DFT results

| Crystal | Case | Method | Remark | min. Ti-N bond distance [angstrom] | d_max(Ti–N) [angstrom] | Bond length between surface Ti and adsorbate C [angstrom] |
|---|---|---|---|---|---|---|
| bare TiN(100) | surface Ti atom (bonded to 5 N, and to C of the adsorbate; 0.1 Å below the adsorbate-free surface's top heavy atom; one of 2 alike) beside intact adsorbed CF, coverage 0.86 per nm² | r2SCAN+rVV10 | at best metastable, as a reacted form is lower | 2.04 | 2.21 | 2.18 |